Calculated properties

With DFT-HSE06, we obtain for Zn_Hf defect near the interface between amorphous HfO<sub>2</sub> and the amorphous InGaZnO<sub>4</sub> beneath it (2.6 Å into the amorphous HfO2 from interface 2, at a site bonded to 6 O) (remark: one site in one model; a metastable level; this method missed its lab check; includes rebonding) a vertical trap level E<sub>T</sub> − E<sub>V</sub>(a-InGaZnO<sub>4</sub>) for charge -1 → -2 of 3.12 eV, a Franck-Condon relaxation energy in charge state -2 after the vertical transition from -1 of 1.68 eV and a ΔQ (-1/-2) of 7.0 amu^½ Å.